First-principles data

tetragonal MgAl2Se2S2 in P-4 by HSE06 hybrid DFT => lattice parameter a 5.655 Å, c-axis lattice parameter 10.41 Å, density 2.996 g/cc, mean NN distance 2.343 Å
tetragonal MnFe8Co3Ni4 in P4mm by DFT (PBEsol) (remark: doubtful) => lattice parameter a 2.460 Å, c-axis lattice parameter 28.15 Å, density 8.902 g/cc, mean NN distance 2.457 Å